{"formula": "the gas-phase protolysis AlCl2F + HCl → AlCl3 + HF", "xc": "transition-state theory with Eckart tunneling on PW6B95-D3(BJ)//ωB97X-D3(BJ)", "remark": "the same calculation in ωB97M-V missed its lab check on rates; overstated, as the saddle lies below the reactants", "log10 of the rate constant in cm³ molecule⁻¹ s⁻¹ (100 °C, high-pressure limit)": -13.2, "log10 of the rate constant in cm³ molecule⁻¹ s⁻¹ (200 °C, high-pressure limit)": -12.5, "log10 of the rate constant in cm³ molecule⁻¹ s⁻¹ (300 °C, high-pressure limit)": -12.3, "log10 of the rate constant in cm³ molecule⁻¹ s⁻¹ (400 °C, high-pressure limit)": -12.3}
{"formula": "Al(CH3)3 + NH2 → Al(CH2)(CH3)2 + NH3 (abstraction, gas phase)", "xc": "transition-state theory with Eckart tunneling on CCSD(T)//ωB97X-D3(BJ)", "remark": "this method's rates of abstraction were about tenfold off measurements; overstated, as the saddle lies below the reactants", "log10 of the rate constant in cm³ molecule⁻¹ s⁻¹ (100 °C, high-pressure limit)": -10.1, "log10 of the rate constant in cm³ molecule⁻¹ s⁻¹ (200 °C, high-pressure limit)": -10.6, "log10 of the rate constant in cm³ molecule⁻¹ s⁻¹ (300 °C, high-pressure limit)": -11.0, "log10 of the rate constant in cm³ molecule⁻¹ s⁻¹ (400 °C, high-pressure limit)": -11.2}
{"formula": "the gas-phase ligand exchange Ir(acac)(cod) + Al(CH3)2Cl → Ir(cod)Cl + Al(acac)(CH3)2", "case": "acac: acetylacetonate, cod: 1,5-cyclooctadiene", "xc": "transition-state theory with Eckart tunneling on PBE0-D3(BJ)//ωB97X-D3(BJ)", "remark": "not checked against measurements; in ωB97M-V at 300 °C it's limited by collisions, so only an upper bound; one step's saddle wasn't found in DFT; overstated, as the saddle lies below the reactants; the pair may be trapped as a complex", "log10 of the rate constant in cm³ molecule⁻¹ s⁻¹ (100 °C, high-pressure limit)": -9.6, "log10 of the rate constant in cm³ molecule⁻¹ s⁻¹ (200 °C, high-pressure limit)": -9.6, "log10 of the rate constant in cm³ molecule⁻¹ s⁻¹ (300 °C, high-pressure limit)": -9.8, "log10 of the rate constant in cm³ molecule⁻¹ s⁻¹ (400 °C, high-pressure limit)": -10.5}
{"formula": "the gas-phase silylation MoO2F2 + Si2Cl6 → MoO2(SiCl3)F + SiCl3F", "xc": "transition-state theory with Eckart tunneling on ωB97M-V//ωB97X-D3(BJ)", "remark": "not checked against measurements", "log10 of the rate constant in cm³ molecule⁻¹ s⁻¹ (100 °C, high-pressure limit)": -42.7, "log10 of the rate constant in cm³ molecule⁻¹ s⁻¹ (200 °C, high-pressure limit)": -37.0, "log10 of the rate constant in cm³ molecule⁻¹ s⁻¹ (300 °C, high-pressure limit)": -33.2, "log10 of the rate constant in cm³ molecule⁻¹ s⁻¹ (400 °C, high-pressure limit)": -30.5}
{"formula": "gas-phase ligand-exchange reaction Mo(CH2CHCH2)4 + Si2H6 → MoH(CH2CHCH2)3 + CH2CHCH2SiH2SiH3", "xc": "transition-state theory with Eckart tunneling on ωB97M-V//ωB97X-D3(BJ)", "remark": "not checked against measurements; part of the path wasn't followed, so the barrier may be higher", "log10 of the rate constant in cm³ molecule⁻¹ s⁻¹ (100 °C, high-pressure limit)": -32.1, "log10 of the rate constant in cm³ molecule⁻¹ s⁻¹ (200 °C, high-pressure limit)": -28.3, "log10 of the rate constant in cm³ molecule⁻¹ s⁻¹ (300 °C, high-pressure limit)": -25.8, "log10 of the rate constant in cm³ molecule⁻¹ s⁻¹ (400 °C, high-pressure limit)": -24.1}
{"formula": "protonolysis reaction ReF6(g) + HCOOH(g) → Re(HCOO)F5(g) + HF(g)", "xc": "transition-state theory with Eckart tunneling on ωB97M-V//ωB97X-D3(BJ)", "remark": "this method missed its lab check on rates; strong spin-orbit coupling is left out", "log10 of the rate constant in cm³ molecule⁻¹ s⁻¹ (100 °C, high-pressure limit)": -21.1, "log10 of the rate constant in cm³ molecule⁻¹ s⁻¹ (200 °C, high-pressure limit)": -19.8, "log10 of the rate constant in cm³ molecule⁻¹ s⁻¹ (300 °C, high-pressure limit)": -18.9, "log10 of the rate constant in cm³ molecule⁻¹ s⁻¹ (400 °C, high-pressure limit)": -18.3}
{"formula": "gas-phase ligand-exchange reaction RuHCl(CO)3 + SiH4 → RuH2(CO)3 + SiH3Cl", "xc": "transition-state theory with Eckart tunneling on CCSD(T)//ωB97X-D3(BJ)", "remark": "not checked against measurements; overstated, as the saddle lies below the reactants; its basis overbinds saddles with such heavy atoms, so the barrier is probably too low", "log10 of the rate constant in cm³ molecule⁻¹ s⁻¹ (100 °C, high-pressure limit)": -15.5, "log10 of the rate constant in cm³ molecule⁻¹ s⁻¹ (200 °C, high-pressure limit)": -15.1, "log10 of the rate constant in cm³ molecule⁻¹ s⁻¹ (300 °C, high-pressure limit)": -14.9, "log10 of the rate constant in cm³ molecule⁻¹ s⁻¹ (400 °C, high-pressure limit)": -14.7}
{"formula": "gas-phase ligand exchange NbH3Cp2 + AlCl3 → NbH2Cp2Cl + AlHCl2", "xc": "transition-state theory with Eckart tunneling on PW6B95-D3(BJ)//ωB97X-D3(BJ)", "remark": "not checked against measurements; overstated, as the saddle lies below the reactants; the pair may be trapped as a complex", "log10 of the rate constant in cm³ molecule⁻¹ s⁻¹ (100 °C, high-pressure limit)": -17.7, "log10 of the rate constant in cm³ molecule⁻¹ s⁻¹ (200 °C, high-pressure limit)": -15.8, "log10 of the rate constant in cm³ molecule⁻¹ s⁻¹ (300 °C, high-pressure limit)": -14.7, "log10 of the rate constant in cm³ molecule⁻¹ s⁻¹ (400 °C, high-pressure limit)": -14.3}
{"formula": "gas-phase oxidative addition CuCp + H2O → CuHCp(OH)", "xc": "transition-state theory with Eckart tunneling on CCSD(T)//ωB97X-D3(BJ)", "remark": "the same calculation in ωB97M-V missed its lab check on rates; may be far slower at low pressure; its basis overbinds saddles with such heavy atoms, so the barrier is probably too low", "log10 of the rate constant in cm³ molecule⁻¹ s⁻¹ (100 °C, high-pressure limit)": -20.5, "log10 of the rate constant in cm³ molecule⁻¹ s⁻¹ (200 °C, high-pressure limit)": -18.8, "log10 of the rate constant in cm³ molecule⁻¹ s⁻¹ (300 °C, high-pressure limit)": -17.6, "log10 of the rate constant in cm³ molecule⁻¹ s⁻¹ (400 °C, high-pressure limit)": -16.8}
{"formula": "gas-phase protolysis Ti(CH3)2Cp2 + CH3OH → Ti(CH3O)(CH3)Cp2 + CH4", "xc": "transition-state theory with Eckart tunneling on PW6B95-D3(BJ)//ωB97X-D3(BJ)", "remark": "the same calculation in ωB97M-V missed its lab check on rates", "log10 of the rate constant in cm³ molecule⁻¹ s⁻¹ (100 °C, high-pressure limit)": -24.2, "log10 of the rate constant in cm³ molecule⁻¹ s⁻¹ (200 °C, high-pressure limit)": -22.3, "log10 of the rate constant in cm³ molecule⁻¹ s⁻¹ (300 °C, high-pressure limit)": -21.1, "log10 of the rate constant in cm³ molecule⁻¹ s⁻¹ (400 °C, high-pressure limit)": -20.2}
{"formula": "protonolysis reaction RhH(PF3)4(g) + HCl(g) → RhCl(PF3)4(g) + H2(g)", "xc": "transition-state theory with Eckart tunneling on PW6B95-D3(BJ)//ωB97X-D3(BJ)", "remark": "the same calculation in ωB97M-V missed its lab check on rates", "log10 of the rate constant in cm³ molecule⁻¹ s⁻¹ (100 °C, high-pressure limit)": -33.0, "log10 of the rate constant in cm³ molecule⁻¹ s⁻¹ (200 °C, high-pressure limit)": -28.8, "log10 of the rate constant in cm³ molecule⁻¹ s⁻¹ (300 °C, high-pressure limit)": -26.1, "log10 of the rate constant in cm³ molecule⁻¹ s⁻¹ (400 °C, high-pressure limit)": -24.1}
{"formula": "gas-phase protolysis W((CH3)3CN)2(N(CH3)2)2 + N2H4 → W((CH3)3CN)2(N(CH3)2)(NH2NH) + HN(CH3)2", "xc": "transition-state theory with Eckart tunneling on PBE0-D3(BJ)//ωB97X-D3(BJ)", "remark": "the same calculation in ωB97M-V missed its lab check on rates", "log10 of the rate constant in cm³ molecule⁻¹ s⁻¹ (100 °C, high-pressure limit)": -20.2, "log10 of the rate constant in cm³ molecule⁻¹ s⁻¹ (200 °C, high-pressure limit)": -19.3, "log10 of the rate constant in cm³ molecule⁻¹ s⁻¹ (300 °C, high-pressure limit)": -18.6, "log10 of the rate constant in cm³ molecule⁻¹ s⁻¹ (400 °C, high-pressure limit)": -18.1}
{"formula": "gas-phase ligand-exchange reaction SiH2F2 + AlH3 → SiH3F + AlH2F", "xc": "transition-state theory with Eckart tunneling on PBE0-D3(BJ)//ωB97X-D3(BJ)", "remark": "not checked against measurements; overstated, as the saddle lies below the reactants", "log10 of the rate constant in cm³ molecule⁻¹ s⁻¹ (100 °C, high-pressure limit)": -11.5, "log10 of the rate constant in cm³ molecule⁻¹ s⁻¹ (200 °C, high-pressure limit)": -11.8, "log10 of the rate constant in cm³ molecule⁻¹ s⁻¹ (300 °C, high-pressure limit)": -12.0, "log10 of the rate constant in cm³ molecule⁻¹ s⁻¹ (400 °C, high-pressure limit)": -12.1}
{"formula": "gas-phase protolysis WH2Cp2 + CH3CH2OH → WH(CH3CH2O)Cp2 + H2", "xc": "transition-state theory with Eckart tunneling on PW6B95-D3(BJ)//ωB97X-D3(BJ)", "remark": "the same calculation in ωB97M-V missed its lab check on rates", "log10 of the rate constant in cm³ molecule⁻¹ s⁻¹ (100 °C, high-pressure limit)": -45.1, "log10 of the rate constant in cm³ molecule⁻¹ s⁻¹ (200 °C, high-pressure limit)": -38.8, "log10 of the rate constant in cm³ molecule⁻¹ s⁻¹ (300 °C, high-pressure limit)": -34.6, "log10 of the rate constant in cm³ molecule⁻¹ s⁻¹ (400 °C, high-pressure limit)": -31.6}
{"formula": "protonolysis reaction GeH3OCH3(g) + CH3OH(g) → GeH2(OCH3)2(g) + H2(g)", "xc": "transition-state theory with Eckart tunneling on CCSD(T)//ωB97X-D3(BJ)", "remark": "the same calculation in ωB97M-V missed its lab check on rates; its basis overbinds saddles with such heavy atoms, so the barrier is probably too low", "log10 of the rate constant in cm³ molecule⁻¹ s⁻¹ (100 °C, high-pressure limit)": -34.7, "log10 of the rate constant in cm³ molecule⁻¹ s⁻¹ (200 °C, high-pressure limit)": -30.5, "log10 of the rate constant in cm³ molecule⁻¹ s⁻¹ (300 °C, high-pressure limit)": -27.7, "log10 of the rate constant in cm³ molecule⁻¹ s⁻¹ (400 °C, high-pressure limit)": -25.7}
{"formula": "the gas-phase abstraction Rh(MeCp)(chd) + Cl → Rh(cyclo[CH2CHCHCHCHCH])(MeCp) + HCl", "case": "chd: 1,3-cyclohexadiene", "xc": "transition-state theory with Eckart tunneling on r2SCAN-D4//ωB97X-D3(BJ)", "remark": "not checked against measurements; in ωB97M-V at 300 °C it's limited by collisions, so only an upper bound; overstated, as the saddle lies below the reactants", "log10 of the rate constant in cm³ molecule⁻¹ s⁻¹ (100 °C, high-pressure limit)": -9.4, "log10 of the rate constant in cm³ molecule⁻¹ s⁻¹ (200 °C, high-pressure limit)": -9.4, "log10 of the rate constant in cm³ molecule⁻¹ s⁻¹ (300 °C, high-pressure limit)": -9.3, "log10 of the rate constant in cm³ molecule⁻¹ s⁻¹ (400 °C, high-pressure limit)": -9.3}
{"formula": "the gas-phase protolysis MoCp2Cl2 + HCOOH → Mo(HCOO)CpCl2 + CpH", "xc": "transition-state theory with Eckart tunneling on r2SCAN-D4//ωB97X-D3(BJ)", "remark": "the same calculation in ωB97M-V missed its lab check on rates; needs a change of spin, so may be far slower; another path, which needs no crossing of spins, may set the rate", "log10 of the rate constant in cm³ molecule⁻¹ s⁻¹ (100 °C, triplet path, high-pressure limit)": -24.3, "log10 of the rate constant in cm³ molecule⁻¹ s⁻¹ (200 °C, triplet path, high-pressure limit)": -22.3, "log10 of the rate constant in cm³ molecule⁻¹ s⁻¹ (300 °C, triplet path, high-pressure limit)": -20.9, "log10 of the rate constant in cm³ molecule⁻¹ s⁻¹ (400 °C, triplet path, high-pressure limit)": -19.9}
{"formula": "gas-phase ligand-exchange reaction SiHCl2CH3 + Al(CH3)3 → SiHCl(CH3)2 + Al(CH3)2Cl", "xc": "transition-state theory with Eckart tunneling on ωB97M-V//ωB97X-D3(BJ)", "remark": "not checked against measurements", "log10 of the rate constant in cm³ molecule⁻¹ s⁻¹ (100 °C, high-pressure limit)": -25.7, "log10 of the rate constant in cm³ molecule⁻¹ s⁻¹ (200 °C, high-pressure limit)": -23.6, "log10 of the rate constant in cm³ molecule⁻¹ s⁻¹ (300 °C, high-pressure limit)": -22.1, "log10 of the rate constant in cm³ molecule⁻¹ s⁻¹ (400 °C, high-pressure limit)": -21.1}
{"formula": "gas-phase oxidative addition Pt(CH3)2(cod) + SiH2Cl2 → Pt(SiH2Cl)(CH3)2(cod)Cl", "case": "cod: 1,5-cyclooctadiene", "xc": "transition-state theory with Eckart tunneling on ωB97M-V//ωB97X-D3(BJ)", "remark": "this method missed its lab check on rates; part of the path wasn't followed, so the barrier may be higher; may be far slower at low pressure", "log10 of the rate constant in cm³ molecule⁻¹ s⁻¹ (100 °C, high-pressure limit)": -28.0, "log10 of the rate constant in cm³ molecule⁻¹ s⁻¹ (200 °C, high-pressure limit)": -25.3, "log10 of the rate constant in cm³ molecule⁻¹ s⁻¹ (300 °C, high-pressure limit)": -23.5, "log10 of the rate constant in cm³ molecule⁻¹ s⁻¹ (400 °C, high-pressure limit)": -22.3}
{"formula": "the gas-phase ligand exchange Co(acac)2 + AlH(CH3)2 → CoH(acac) + Al(acac)(CH3)2", "case": "acac: acetylacetonate", "xc": "transition-state theory with Eckart tunneling on r2SCAN-D4//ωB97X-D3(BJ)", "remark": "not checked against measurements; in ωB97M-V at 300 °C it's limited by collisions, so only an upper bound; overstated, as the saddle lies below the reactants", "log10 of the rate constant in cm³ molecule⁻¹ s⁻¹ (100 °C, high-pressure limit)": -9.5, "log10 of the rate constant in cm³ molecule⁻¹ s⁻¹ (200 °C, high-pressure limit)": -9.4, "log10 of the rate constant in cm³ molecule⁻¹ s⁻¹ (300 °C, high-pressure limit)": -9.4, "log10 of the rate constant in cm³ molecule⁻¹ s⁻¹ (400 °C, high-pressure limit)": -9.6}
{"formula": "protonolysis reaction Sn(CH3)I3(g) + HI(g) → SnI4(g) + CH4(g)", "xc": "transition-state theory with Eckart tunneling on PW6B95-D3(BJ)//ωB97X-D3(BJ)", "remark": "the same calculation in ωB97M-V missed its lab check on rates", "log10 of the rate constant in cm³ molecule⁻¹ s⁻¹ (100 °C, high-pressure limit)": -32.5, "log10 of the rate constant in cm³ molecule⁻¹ s⁻¹ (200 °C, high-pressure limit)": -28.7, "log10 of the rate constant in cm³ molecule⁻¹ s⁻¹ (300 °C, high-pressure limit)": -26.1, "log10 of the rate constant in cm³ molecule⁻¹ s⁻¹ (400 °C, high-pressure limit)": -24.3}
{"formula": "the gas-phase protolysis VCl4 + H2O2 → V(OOH)Cl3 + HCl", "xc": "transition-state theory with Eckart tunneling on PBE0-D3(BJ)//ωB97X-D3(BJ)", "remark": "the same calculation in ωB97M-V missed its lab check on rates", "log10 of the rate constant in cm³ molecule⁻¹ s⁻¹ (100 °C, high-pressure limit)": -17.0, "log10 of the rate constant in cm³ molecule⁻¹ s⁻¹ (200 °C, high-pressure limit)": -16.5, "log10 of the rate constant in cm³ molecule⁻¹ s⁻¹ (300 °C, high-pressure limit)": -16.0, "log10 of the rate constant in cm³ molecule⁻¹ s⁻¹ (400 °C, high-pressure limit)": -15.7}
{"formula": "gas-phase ligand-exchange reaction SiH2I2 + TiCl4 → SiHClI2 + TiHCl3", "xc": "transition-state theory with Eckart tunneling on r2SCAN-D4//ωB97X-D3(BJ)", "remark": "not checked against measurements; part of the path wasn't followed, so the barrier may be higher", "log10 of the rate constant in cm³ molecule⁻¹ s⁻¹ (100 °C, high-pressure limit)": -29.5, "log10 of the rate constant in cm³ molecule⁻¹ s⁻¹ (200 °C, high-pressure limit)": -26.4, "log10 of the rate constant in cm³ molecule⁻¹ s⁻¹ (300 °C, high-pressure limit)": -24.5, "log10 of the rate constant in cm³ molecule⁻¹ s⁻¹ (400 °C, high-pressure limit)": -23.1}
{"formula": "gas-phase protolysis Ir(CH2CHCHCH2)Cp + HCOOH → Ir(CH2CHCHCH2)(HCOO) + CpH", "xc": "transition-state theory with Eckart tunneling on PW6B95-D3(BJ)//ωB97X-D3(BJ)", "remark": "the same calculation in ωB97M-V missed its lab check on rates", "log10 of the rate constant in cm³ molecule⁻¹ s⁻¹ (100 °C, high-pressure limit)": -34.5, "log10 of the rate constant in cm³ molecule⁻¹ s⁻¹ (200 °C, high-pressure limit)": -30.4, "log10 of the rate constant in cm³ molecule⁻¹ s⁻¹ (300 °C, high-pressure limit)": -27.6, "log10 of the rate constant in cm³ molecule⁻¹ s⁻¹ (400 °C, high-pressure limit)": -25.6}
{"formula": "the gas-phase ligand exchange WH3Cl3 + SiH4 → WH4Cl2 + SiH3Cl", "xc": "transition-state theory with Eckart tunneling on ωB97M-V//ωB97X-D3(BJ)", "remark": "not checked against measurements", "log10 of the rate constant in cm³ molecule⁻¹ s⁻¹ (100 °C, high-pressure limit)": -22.5, "log10 of the rate constant in cm³ molecule⁻¹ s⁻¹ (200 °C, high-pressure limit)": -20.5, "log10 of the rate constant in cm³ molecule⁻¹ s⁻¹ (300 °C, high-pressure limit)": -19.2, "log10 of the rate constant in cm³ molecule⁻¹ s⁻¹ (400 °C, high-pressure limit)": -18.3}
{"formula": "the gas-phase abstraction Pt(MeCp)(CH3)3 + O → Pt(cyclo[C(CH2)CHCHCHCH])(CH3)3 + OH", "xc": "transition-state theory with Eckart tunneling on ωB97M-V//ωB97X-D3(BJ)", "remark": "not checked against measurements", "log10 of the rate constant in cm³ molecule⁻¹ s⁻¹ (100 °C, high-pressure limit)": -14.2, "log10 of the rate constant in cm³ molecule⁻¹ s⁻¹ (200 °C, high-pressure limit)": -13.9, "log10 of the rate constant in cm³ molecule⁻¹ s⁻¹ (300 °C, high-pressure limit)": -13.6, "log10 of the rate constant in cm³ molecule⁻¹ s⁻¹ (400 °C, high-pressure limit)": -13.3}
{"formula": "gas-phase abstraction Ru(dmbd)(CO)3 + Br → Ru(CH3C(CH2)C(CH2)CH2)(CO)3 + HBr", "case": "dmbd: 2,3-dimethylbutadiene", "xc": "transition-state theory with Eckart tunneling on ωB97M-V//ωB97X-D3(BJ)", "remark": "not checked against measurements", "log10 of the rate constant in cm³ molecule⁻¹ s⁻¹ (100 °C, high-pressure limit)": -16.7, "log10 of the rate constant in cm³ molecule⁻¹ s⁻¹ (200 °C, high-pressure limit)": -15.8, "log10 of the rate constant in cm³ molecule⁻¹ s⁻¹ (300 °C, high-pressure limit)": -15.1, "log10 of the rate constant in cm³ molecule⁻¹ s⁻¹ (400 °C, high-pressure limit)": -14.6}
{"formula": "protonolysis reaction SiH2Cl2(g) + CH3SH(g) → SiHCl2SCH3(g) + H2(g)", "xc": "transition-state theory with Eckart tunneling on ωB97M-V//ωB97X-D3(BJ)", "remark": "this method missed its lab check on rates", "log10 of the rate constant in cm³ molecule⁻¹ s⁻¹ (100 °C, high-pressure limit)": -38.8, "log10 of the rate constant in cm³ molecule⁻¹ s⁻¹ (200 °C, high-pressure limit)": -33.8, "log10 of the rate constant in cm³ molecule⁻¹ s⁻¹ (300 °C, high-pressure limit)": -30.4, "log10 of the rate constant in cm³ molecule⁻¹ s⁻¹ (400 °C, high-pressure limit)": -28.0}
{"formula": "protonolysis reaction Al(CH3)2F(g) + HF(g) → Al(CH3)F2(g) + CH4(g)", "xc": "transition-state theory with Eckart tunneling on CCSD(T)//ωB97X-D3(BJ)", "remark": "the same calculation in ωB97M-V missed its lab check on rates; overstated, as the saddle lies below the reactants", "log10 of the rate constant in cm³ molecule⁻¹ s⁻¹ (100 °C, high-pressure limit)": -11.2, "log10 of the rate constant in cm³ molecule⁻¹ s⁻¹ (200 °C, high-pressure limit)": -11.5, "log10 of the rate constant in cm³ molecule⁻¹ s⁻¹ (300 °C, high-pressure limit)": -11.8, "log10 of the rate constant in cm³ molecule⁻¹ s⁻¹ (400 °C, high-pressure limit)": -11.9}
{"formula": "gas-phase ligand-exchange reaction InF3 + GeH4 → InHF2 + GeH3F", "xc": "transition-state theory with Eckart tunneling on ωB97M-V//ωB97X-D3(BJ)", "remark": "not checked against measurements", "log10 of the rate constant in cm³ molecule⁻¹ s⁻¹ (100 °C, high-pressure limit)": -14.6, "log10 of the rate constant in cm³ molecule⁻¹ s⁻¹ (200 °C, high-pressure limit)": -14.1, "log10 of the rate constant in cm³ molecule⁻¹ s⁻¹ (300 °C, high-pressure limit)": -13.8, "log10 of the rate constant in cm³ molecule⁻¹ s⁻¹ (400 °C, high-pressure limit)": -13.6}
{"formula": "addition reaction W((CH3)3CN)2(N(CH3)2)2 + NH3 → W((CH3)3CNH)((CH3)3CN)(N(CH3)2)2(NH2) in the gas phase", "xc": "transition-state theory with Eckart tunneling on r2SCAN-D4//ωB97X-D3(BJ)", "remark": "not checked against measurements; may be far slower at low pressure", "log10 of the rate constant in cm³ molecule⁻¹ s⁻¹ (100 °C, high-pressure limit)": -25.4, "log10 of the rate constant in cm³ molecule⁻¹ s⁻¹ (200 °C, high-pressure limit)": -23.2, "log10 of the rate constant in cm³ molecule⁻¹ s⁻¹ (300 °C, high-pressure limit)": -21.7, "log10 of the rate constant in cm³ molecule⁻¹ s⁻¹ (400 °C, high-pressure limit)": -20.6}
{"formula": "gas-phase addition pathway from MoO2Br2 + HCOOH to MoO(HCOO)(OH)Br2", "xc": "transition-state theory with Eckart tunneling on ωB97M-V//ωB97X-D3(BJ)", "remark": "not checked against measurements; may be far slower at low pressure", "log10 of the rate constant in cm³ molecule⁻¹ s⁻¹ (100 °C, high-pressure limit)": -18.0, "log10 of the rate constant in cm³ molecule⁻¹ s⁻¹ (200 °C, high-pressure limit)": -17.4, "log10 of the rate constant in cm³ molecule⁻¹ s⁻¹ (300 °C, high-pressure limit)": -16.9, "log10 of the rate constant in cm³ molecule⁻¹ s⁻¹ (400 °C, high-pressure limit)": -16.6}